1. ordered Sc0.125Al0.875N (Cm, #8), Mg substituting for Al (Mg_Al), an ordered alloy, on the 2a site with 4 N neighbours at a mean 1.91 Å: hybrid DFT (HSE06) (remark: this charge state isn't settled) nearest-neighbour Mg–N distance, charge state +1 1.98 Å, off-center displacement of Mg (charge state +1) 0.12 Å